DFT results

| compound | system | method | remark | result |
|---|---|---|---|---|
| amorphous Ga-Zn oxide (Ga:Zn = 5:1) | O atom (bonded to 3 Ga; 2.59 Å from the defect) at an O vacancy holding one H (charge -1; as H on metal; the missing O was bonded to 2 Ga and 1 Zn; nearest metals Ga at 1.4 Å, Ga at 1.8 Å, Zn at 2.8 Å, Ga at 3.2 Å and Ga at 3.3 Å) | LAK on r2SCAN geometries | such values missed their lab check; a learned potential made the glass; metals trap two of the electrons; the sign means little, as η is near 1 | quadrupole coupling C_Q of ¹⁷O 4.83 MHz |
| non-crystalline In–Ga–Zn oxide with [In]:[Ga]:[Zn] = 3:2:1 | O atom (of a hydroxyl; neighbours Ga at 1.90 Å (which has 5 O), Zn at 1.95 Å (4 O), In at 2.65 Å (6 O); H at 1.002 Å; 1.0 Å from the defect) at interstitial H (charge -1; as a hydroxyl; nearest metals Ga at 2.4 Å, Ga at 2.5 Å, Zn at 2.5 Å, In at 2.7 Å and In at 2.7 Å) | r2SCAN | such values missed their lab check; a learned potential made the glass; it may ionize in a larger cell; metals trap two of the electrons, and in HSE06 such forms are almost never as stable as charge +1 | quadrupole coupling C_Q of ¹⁷O 4.24 MHz; field-gradient asymmetry η 0.46 |
| a-Ga2O3 | O atom (bonded to 3 Ga; 3.60 Å from the defect) at interstitial H (charge -1; as a hydroxyl; nearest metals Ga at 2.5 Å, Ga at 2.5 Å, Ga at 2.7 Å, Ga at 3.2 Å and Ga at 3.2 Å) | HSE06 on r2SCAN geometries | such values missed their lab check; a learned potential made the glass; metals trap two of the electrons | quadrupole coupling C_Q of ¹⁷O 6.29 MHz |
| non-crystalline In–Ga–Zn oxide with [In]:[Ga]:[Zn] = 2:1:2 | O atom (bonded to 1 In and 2 Zn; 3.45 Å from the defect) at interstitial H (charge +1; as a hydroxyl; nearest metals Zn at 2.5 Å, In at 2.6 Å, In at 2.7 Å, Zn at 2.9 Å and In at 3.1 Å) | r2SCAN | such values missed their lab check; a learned potential made the glass | quadrupole coupling C_Q of ¹⁷O 4.74 MHz; field-gradient asymmetry η 0.78 |